Simulation summary

At the r2SCAN+U level, IrO₅V in C2/c shows a crystallographic density D_x of 5.86 g/cm^3, a decomposition energy (negative if stable) of 54 meV/atom and a DOS at E_F of 0.11 per eV per atom.